Simulation summary

Calculations on Mg2(difluoroterephthalate)(terephthalate)(pyrazine) with r²SCAN-D4 yield a binding of NF3 of 22.0 kJ/mol, a density of 0.716 g/cm³, a largest sphere that fits of 8.98 Å and a largest sphere that passes of 6.8 Å.